Computed values

Task: estimate the transition-state theory on optB88-vdW//r²SCAN+rVV10 (no better than guessing on published processes) result for the initial uptake of bis(ethylcyclopentadienyl)ruthenium after the inhibitor (dimethylamino)trimethylsilane (100 Pa; a layer with a one-molecule gap in each cell wherever it stays) on bare Ru(0001) compared with AlN(0001) (0.75 ML NH2 and 0.25 ML NH3 on the top-layer Al sites) (partial pressure of the precursor: 10 Pa) (remark: r2SCAN+rVV10 missed its lab check on sticking probabilities; first steps on ideal surfaces, not a film's selectivity; this approach missed its lab check on selectivity; uptake on AlN may be too low; uptake on Ru(0001) may be too high).
Answer: log10 of the Ru(0001)/AlN uptake rate ratio at 150 °C 32.4, log10 of the Ru(0001)/AlN uptake rate ratio at 250 °C 27.1 and log10 of the Ru(0001)/AlN uptake rate ratio at 350 °C 23.4